{"formula": "aqueous-phase H2O + Si(OH)₃-Si(OH)₃ step cleaving the Si-Si bond (cluster representation of silicon)", "case": "3 further explicit waters, in pure water, associative path", "xc": "LC-ωPBE-D3(BJ)/SMD//B3LYP-D4", "remark": "this method missed its lab check; in ωB97M-V/SMD it lies below a neighboring minimum, so is no barrier from that side", "Gibbs free energy of the first transition state (Si-O bond formation and 2 H transfers) relative to the separated reactants at 25 °C [kJ/mol]": 82.2}
{"formula": "H₂SO₅-induced Ge–Ge bond oxidation in a GeH(GeH₃)(OH)-GeH₃ cluster modeling elemental Ge under aqueous conditions", "case": "3 further explicit waters, etchant at 1 mol/L, its parts already together, multistep oxidation", "xc": "PBE0-D3(BJ)/SMD//B3LYP-D4", "remark": "this method missed its lab check; no saddle was found, so a constrained structure stands in for it", "G(TS1) − G(separated reactants) for Ge–O formation at 25 °C [kJ/mol]": 28.6}
{"formula": "the aqueous cleavage of the Ti-N bond of Ti(OH)3-NHTi(OH)3 (a cluster model of the oxidised surface of a nitride of Ti) by NH3", "case": "3 further explicit waters, etchant at 1 mol/L, a path on which the metal first binds the new group", "xc": "PBE0-D3(BJ)/SMD//B3LYP-D4", "remark": "this method missed its lab check; includes the metal's uptake of water; the metal may hold too few waters; forms with a further bridge, which can be much lower, were left out", "G(TS1) − G(separated reactants) for Ti–N formation at 25 °C [kJ/mol]": 5.9, "G(product complex) − G(separated reactants) at 25 °C [kJ/mol]": -70.0}
{"formula": "breaking of the silicon–silicon bond in SiH₃-SiH₃ (a molecular model of silicon) by the HF₂⁻ ion in water", "case": "1 further explicit water, etchant at 1 mol/L, associative path", "xc": "DLPNO-CCSD(T)/CBS//B3LYP-D4 plus ωB97M-V/SMD solvation", "remark": "this method missed its lab check; in ωB97M-V/SMD it lies below a neighboring minimum, so is no barrier from that side; the vibrations don't confirm a saddle; with so few waters the separated reactants lie too high, so the etchant seems too reactive", "G(TS1) − G(separated reactants) for Si–F formation at 25 °C [kJ/mol]": 68.0}
{"formula": "attack by the O atom of aqueous NH₂OH on HfO₂ (modeled by the Hf(OH)₃-OHf(OH)₃ cluster) with rupture of the Hf–O bond", "case": "3 further explicit waters, etchant at 1 mol/L, a path on which the metal first binds the new group", "xc": "PBE0-D3(BJ)/SMD//B3LYP-D4", "remark": "this method missed its lab check; includes the metal's uptake of water; the metal may hold too few waters; forms with a further bridge, which can be much lower, were left out", "G(TS1) − G(separated reactants) for Hf–O formation at 25 °C [kJ/mol]": -50.0, "Gibbs free energy of the intermediate (bond intact, new non-water ligand on the metal) relative to the separated reactants at 25 °C [kJ/mol]": -91.2, "ΔG of TS2 vs. separated reactants (Hf–O cleavage, 25 °C) [kJ/mol]": -44.4, "G(product complex) − G(separated reactants) at 25 °C [kJ/mol]": -63.2}
{"formula": "Si–O bond scission by water in the low-k SiOCH cluster model Si(CH₃)(OH)₂–OH under aqueous conditions", "case": "3 further explicit waters, in pure water, associative path", "xc": "PBE0-D3(BJ)/SMD//B3LYP-D4", "remark": "this method missed its lab check; in ωB97M-V/SMD it lies below a neighboring minimum, so is no barrier from that side", "Gibbs free energy of the first transition state (Si-O bond formation and 2 H transfers) relative to the separated reactants at 25 °C [kJ/mol]": 104.3, "relative Gibbs energy of TS2 at 25 °C (Si-O cleavage and 2 H transfers, separated reactants set to zero) [kJ/mol]": 104.1}
{"formula": "HOAc-aided hydrolytic cleavage of Si-O in SiF₃-OSiH₃ in water, SiF₃-OSiH₃ being a cluster model of SiO₂", "case": "3 further explicit waters, etchant at 1 mol/L, associative path", "xc": "r²SCAN-D4/SMD//B3LYP-D4", "remark": "this method missed its lab check; no saddle was found, so a constrained structure stands in for it", "G(TS1) − G(separated reactants) for Si–O formation at 25 °C [kJ/mol]": 23.7}
{"formula": "the aqueous cleavage of the Si-H bond of Si(SiH3)2F-H (a cluster model of silicon) by OH⁻ with N(CH3)4⁺", "case": "3 further explicit waters, etchant at 1 mol/L, its parts already together, associative path", "xc": "r²SCAN-D4/SMD//B3LYP-D4", "remark": "this method missed its lab check; no saddle was found, so a constrained structure stands in for it", "G(TS1) − G(separated reactants) for Si–O bond formation with H transfer at 25 °C [kJ/mol]": 23.9}
{"formula": "Si–Si acid hydrolysis of Si(SiH₃)₂F-SiH₃ (silicon cluster model, aqueous, with H₃O⁺)", "case": "3 further explicit waters, etchant at 1 mol/L, associative path", "xc": "ωB97M-V/SMD//B3LYP-D4", "remark": "this method missed its lab check; no saddle was found, so a constrained structure stands in for it; probably too high, as the hydronium must stay beside the bond", "G(TS1) − G(separated reactants) for Si–O formation at 25 °C [kJ/mol]": 104.3}
{"formula": "aqueous Si-Si bond oxidation reaction SiF₃-SiH₃ + H₂SO₅ (cluster model of silicon)", "case": "3 further explicit waters, etchant at 1 mol/L, its parts already together, multistep oxidation", "xc": "ωB97M-V/C-PCM//B3LYP-D4", "remark": "this method missed its lab check; in ωB97M-V/SMD it lies below a neighboring minimum, so is no barrier from that side", "G(TS1) − G(separated reactants) for Si–O bond formation with H transfer at 25 °C [kJ/mol]": 65.1}
{"formula": "oxidation of the Ge–Si bond in GeH₂(OH)-SiH₃ (a cluster model of SiGe) by aqueous H₂O₂ in the presence of HF", "case": "3 further explicit waters, etchant at 1 mol/L, its parts already together, multistep oxidation", "xc": "ωB97M-V/SMD//B3LYP-D4", "remark": "this method missed its lab check; no saddle was found, so a constrained structure stands in for it", "G(TS1) − G(separated reactants) for Si–F formation at 25 °C [kJ/mol]": 77.2}
{"formula": "aqueous oxidation of the Si-Si bond of SiH2-SiH2 in the ring SiH2(SiH2)4 (a cluster model of amorphous silicon) by peracetic acid", "case": "3 further explicit waters, etchant at 1 mol/L, multistep oxidation", "xc": "ωB97M-V/C-PCM//B3LYP-D4", "remark": "this method missed its lab check; in ωB97M-V/SMD it lies below a neighboring minimum, so is no barrier from that side", "Gibbs free energy of the first transition state (Si-O bond formation and 3 H transfers) relative to the separated reactants at 25 °C [kJ/mol]": 103.4}
{"formula": "Ge wet-etch step modeled by Ge-Ge cleavage of the Ge(GeH₃)(OH)₂-GeH₃ cluster with HF in water", "case": "4 further explicit waters, etchant at 1 mol/L, associative path", "xc": "PBE0-D3(BJ)/SMD//B3LYP-D4", "remark": "this method missed its lab check; in ωB97M-V/SMD it lies below a neighboring minimum, so is no barrier from that side", "Gibbs free energy of the first transition state (Ge-F bond formation and 2 H transfers) relative to the separated reactants at 25 °C [kJ/mol]": 48.1, "ΔG(separated reactants → H-transfer TS3) at 25 °C [kJ/mol]": 115.9}
{"formula": "aqueous cleavage of the Si-O bond of Si(C(CH3)3)(OH)2-OSiH3 (a cluster model of a low-k film or a silane's monolayer) by water (helped by H3PO4)", "case": "3 further explicit waters, etchant at 1 mol/L, associative path", "xc": "ωB97M-V/SMD//B3LYP-D4", "remark": "this method missed its lab check; in ωB97M-V/SMD it lies below a neighboring minimum, so is no barrier from that side", "Gibbs free energy of the first transition state (Si-O bond formation and 2 H transfers) relative to the separated reactants at 25 °C [kJ/mol]": 105.8}
{"formula": "Si-O hydrolysis step in acidic wet etching of SiO₂ (modeled by the SiF₃-OSiH₃ cluster) with aqueous H₃O⁺", "case": "2 further explicit waters, etchant at 1 mol/L, associative path", "xc": "r²SCAN-D4/SMD//B3LYP-D4", "remark": "this method missed its lab check; the vibrations don't confirm a saddle; probably too high, as the hydronium must stay beside the bond", "G(TS1) − G(separated reactants) for Si–O formation at 25 °C [kJ/mol]": 61.5}
{"formula": "Ga–As oxidation by HO₂⁻(aq) in GaAs modeled as the Ga(OH)₂(H₂O)-AsH₂ cluster", "case": "3 further explicit waters, etchant at 1 mol/L, multistep oxidation", "xc": "r²SCAN-D4/SMD//B3LYP-D4", "remark": "this method missed its lab check; includes the metal's uptake of water; the metal may hold too few waters", "free energy of TS1 with respect to the isolated reactants, As-O bond formation plus O-O rupture, 25 °C [kJ/mol]": 5.4, "G(TS2) − G(separated reactants) for H transfer at 25 °C [kJ/mol]": -236.8, "ΔG of INT2 relative to the separated reactants (bond intact, oxidant cleaved, no new non-water ligand on the metal, 25 °C) [kJ/mol]": -298.7, "ΔG‡ for Ga-O bond formation via TS3 measured from the separated reactants at 25 °C [kJ/mol]": -270.6}